Simulation summary

Crystal	Space group	System	Method	Result
NiAs-type IrSb	-	-	PBEsol	density of states within about 0.4 eV of the Fermi energy 0.488 states/eV per atom
V3B3C	Cmcm	(001) surface, 7.4 Å film	HSE06	computed energy band gap 0.00 eV
monoclinic Na2MgZrSe4	P2/m	-	MACE-MPA-0 (machine-learned potential)	cell volume per atom 23.6 Å³ per atom
orthorhombic Cu2CdSiS2Se2	Fmm2	(110)-oriented surface, 8.3 Å film	r²SCAN	average nearest-neighbor distance ⟨d_NN⟩ 2.270 angstrom; film thickness measured between the outermost atomic centers 8.159 angstrom; min. internuclear distance 2.044 angstrom